DFT results

| Crystal | Space group | Theory | Softest optical mode frequency at q = 0 (negative if unstable) [cm⁻¹] |
|---|---|---|---|
| hexagonal GaAlNi<sub>6</sub>Si<sub>4</sub> | P6/mmm | HISS | 95.51 |
| tetragonal InAgMg<sub>5</sub> | P4/mmm | PBEsol | 87.33 |